tetragonal titanium trialuminide (112) on a cubic yttrium oxide (110) substrate | r2SCAN+rVV10 with HSE06 band edges (remark: this method failed a lab check: a barrier's change between two metals on one substrate) | Φ_Bn: 1.81 eV | Φ_Bp: 3.87 eV
RhSi on Si(111), with segregated Ba | r2SCAN with HSE06 band edges (remark: this method failed its lab check) | Φ_Bn: 0.68 eV | Φ_Bp: 0.44 eV